Relaxed structures from a DFT study of the reaction H2* → 2 H* on Al-terminated γ-TiAl(110) precovered with 4.4 N(CH3)2 per nm²

They can include metastable forms and reference structures, such as a clean host or a free molecule. Learned potentials proposed many of the starting structures, and made any amorphous part.

A slab (Al48C12H36N6Ti36), relaxed in rev-vdW-DF2 with the first 48 atoms held:
138
Lattice="12.1905 0 0 -4.0635 11.2331 0 0 0 27.5" pbc="T T F"
Al 0 1.404 6
Al 4.064 1.404 6
Al 8.127 1.404 6
Al 0 4.212 6
Al 4.064 4.212 6
Al 8.127 4.212 6
Al 0 7.021 6
Al 4.064 7.021 6
Al 8.127 7.021 6
Al 0 9.829 6
Al 4.064 9.829 6
Al 8.127 9.829 6
Ti 2.032 0 7.404
Ti 6.095 0 7.404
Ti 10.159 0 7.404
Ti 2.032 2.808 7.404
Ti 6.095 2.808 7.404
Ti 10.159 2.808 7.404
Ti -2.032 5.617 7.404
Ti 2.032 5.617 7.404
Ti 6.095 5.617 7.404
Ti -2.032 8.425 7.404
Ti 2.032 8.425 7.404
Ti 6.095 8.425 7.404
Al 0 1.404 8.808
Al 4.064 1.404 8.808
Al 8.127 1.404 8.808
Al 0 4.212 8.808
Al 4.064 4.212 8.808
Al 8.127 4.212 8.808
Al 0 7.021 8.808
Al 4.064 7.021 8.808
Al 8.127 7.021 8.808
Al 0 9.829 8.808
Al 4.064 9.829 8.808
Al 8.127 9.829 8.808
Ti 2.032 0 10.212
Ti 6.095 0 10.212
Ti 10.159 0 10.212
Ti 2.032 2.808 10.212
Ti 6.095 2.808 10.212
Ti 10.159 2.808 10.212
Ti -2.032 5.617 10.212
Ti 2.032 5.617 10.212
Ti 6.095 5.617 10.212
Ti -2.032 8.425 10.212
Ti 2.032 8.425 10.212
Ti 6.095 8.425 10.212
Al 4.066 1.411 11.569
Al 8.109 1.377 11.633
Al 4.075 4.25 11.602
Al 8.106 4.194 11.601
Al -0.041 6.976 11.64
Al 8.136 7.038 11.605
Al 4.096 7.07 11.65
Al -0.013 9.793 11.6
Al 8.166 9.863 11.632
Al 0.014 1.397 11.651
Al 0.002 4.23 11.654
Al 4.044 9.796 11.66
Ti 6.052 2.808 12.895
Ti 2.066 2.833 13.025
Ti 10.166 2.808 12.973
Ti 9.978 5.601 13.02
Ti 2.148 5.679 12.991
Ti 1.843 8.388 13.033
Ti 6.286 8.466 13.032
Ti -1.893 11.215 12.959
Ti 1.976 11.181 13.03
Ti 6.014 11.199 13.001
Ti 6.145 5.662 13.052
Ti -2.029 8.398 13.11
Al 4.09 1.444 14.254
Al 4.116 4.239 14.317
Al -0.002 1.445 14.402
Al 8.059 1.368 14.426
Al -0.016 4.173 14.403
Al 3.991 9.839 14.444
Al 8.06 4.131 14.454
Al -0.082 6.933 14.488
Al 4.166 7.035 14.456
Al 8.262 9.913 14.48
Al 8.147 7.025 14.737
Al -0.035 9.83 14.732
N 0.12 0.139 15.923
N 7.928 2.723 15.936
N 0.046 5.48 15.931
N 4.049 8.439 15.893
H 2.216 0.367 16.126
H 5.814 2.735 16.14
H 2.163 5.564 16.115
H 1.954 8.206 16.132
H 6.138 8.619 16.248
H 10.223 0.023 16.283
H 10.013 2.669 16.303
H 10.146 5.416 16.331
N 8.05 6.97 16.59
N 0.031 9.959 16.588
H 4.695 0.738 16.655
H 6.783 5.3 16.661
C 1.28 5.367 16.737
C 2.845 8.392 16.743
C 11.162 0.109 16.847
C 1.32 0.369 16.751
C 6.71 2.606 16.761
C 5.198 8.562 16.81
C 9.07 2.643 16.866
C -1.089 5.338 16.867
H -0.668 8.014 16.938
H -3.01 8.709 16.905
H 6.673 1.611 17.238
H 1.377 4.347 17.158
H 1.245 1.346 17.267
C 7.369 5.944 17.334
H 2.712 9.351 17.273
C 0.452 11.118 17.328
H 9.019 1.705 17.447
H -1.032 4.364 17.383
H 5.083 9.464 17.437
H 11.142 1.03 17.453
H 2.95 7.593 17.498
H 5.238 7.689 17.481
C 8.634 7.942 17.475
C -0.288 8.884 17.492
H 7.188 10.49 17.541
H -2.642 10.816 17.52
H 6.702 3.363 17.562
H 9.049 3.48 17.583
H -1.052 6.122 17.642
H 1.254 6.085 17.575
H 8.074 5.31 17.917
H 1.398 10.945 17.89
H 3.758 0.196 18.081
H 6.663 6.369 18.08
H 7.863 8.449 18.1
H 0.591 8.558 18.093
H 9.351 7.481 18.188
H -1.068 9.179 18.226
